| crystal | symmetry | system | method | surface energy [J/m²] |
|---|---|---|---|---|
| Nb3Te4 | P63/m | (0001) surface, 7.3 Å film | MACE-MPA-0 (machine-learned potential) | 0.7 |